Q: What does DFT-PBEsol give for Al diffusion along the coincidence interface of Ir(111) with Si-terminated 3C-SiC(111) (surface cell ratio 4:3, misorientation 30°, ε1 = 1.9% and ε2 = 1.9% in SiC) (remark: the same calculation in r2SCAN missed its lab check; an idealized interface)?
A: The energy change on segregation from the lowest-energy site in bulk Ir (negative if energetically favourable) is -0.29 eV.

Q: What does DFT-r2SCAN give for Th diffusion along the Σ9 (221)[1-10] symmetric tilt grain boundary in fcc Ir (remark: this method missed its lab check)?
A: The energy change on segregation from the lowest-energy site in bulk Ir (negative if energetically favourable) is -3.47 eV.